Simulation summary

| formula | symmetry | measured | method | heat of formation [eV/atom] |
|---|---|---|---|---|
| Ag1 C1 O3 | Cmcm | - | r2SCAN | -0.89 |
| As2 Ga3 O14 Te1 Tl3 | P321 | - | HSE06 | -1.37 |
| TiTaN2 | R-3m | - | r2SCAN | -1.49 |
| Bi23MoAs8Se24 | Cm | - | r²SCAN+rVV10 | -0.25 |
| Ag18AuHg3In6 | P63/m | - | r2SCAN | -0.04 |
| monoclinic GaTe | - | formation enthalpy -78.8 kJ/mol (298 K, calorimetry) | HSE06 | -0.47 |
| Cs1 Hf2 S6 Sc5 Se6 | C2/m | - | r²SCAN+rVV10 | -1.95 |
| Sb2 Sc1 Zn1 Zr4 | I4/mcm | - | r²SCAN+rVV10 | -0.69 |
| K3V5O14 | P31m | - | r2SCAN | -2.54 |
| Cs1 La2 Te3 | P-3m1 | - | r2SCAN | -1.78 |
| Ge1 S5 Te24 Zn30 | C2 | - | HSEsol | -0.57 |
| GeSi7 | R-3m | - | HSE06 | 0.01 |